Calculated properties

Within PBEsol, Cr₃SnO₈ [P2] is found to have a total magnetic moment per atom of 0.50 Bohr magnetons per atom. Within PBEsol, Ru₂Co₂Ag [I4mm] (at the lattice parameters of Ru₂Co₂Cu) is found to have a total magnetic moment per atom of 0.15 Bohr magnetons per atom. Cs₂KMoBr₆ [Fm3̄m] was studied in LDA, where its total magnetic moment per atom equals 0.30 Bohr magnetons per atom. Within HSE06, DyCsSe2 [R-3m] (on the lattice of DyTlSe2) is found to have a total magnetic moment per atom of 1.25 Bohr magnetons per atom.